Task: estimate the DFT-HSE06 result for indium selenide bromide (InSeBr) (Pmmn, no. 59).
Answer: calculated band gap 1.79 eV

Q: What does DFT-HSE06 give for NaPa3O8 (Pm-3m)?
A: The calculated band gap is 4.04 eV.

Q: What does DFT-r2SCAN give for magnesium aluminate spinel (Fd-3m, no. 227)?
A: The calculated band gap is 6.20 eV.

Q: What does DFT-HSE06 give for MgCd<sub>2</sub>TeO<sub>6</sub> (P2<sub>1</sub>/c, no. 14)?
A: The calculated band gap is 3.35 eV.

Task: estimate the DFT-HSE06 result for sodium indate (NaInO<sub>2</sub>) (Fd-3m, no. 227).
Answer: calculated band gap 3.59 eV
As measured, NaInO2 (R-3m) has a band gap of 3.9 eV (powder).

Q: What does DFT-HSE06 give for Na<sub>2</sub>PtS<sub>2</sub> (C2/m, no. 12)?
A: The calculated band gap is 2.04 eV.

Task: estimate the HSE06+D3 result for AsSBr (Ama2).
Answer: calculated band gap 2.57 eV
In the lab, AsSBr (phase not stated) shows an optical gap of 2.67 eV (absorption edge).

Q: What does DD-RSH-CAM with spin-orbit coupling give for LiAg<sub>2</sub>IBr<sub>2</sub> (I-4m2, no. 119)?
A: The calculated band gap is 4.15 eV.